YRh2Sn [I4/mmm] by r2SCAN → wavelength (dip in reflectance) 510 nm, reflectance (dip in reflectance) 43 %
monoclinic Ca2Os3B5 [No. 5] by r2SCAN → wavelength (dip in reflectance) 700 nm, reflectance (dip in reflectance) 35 %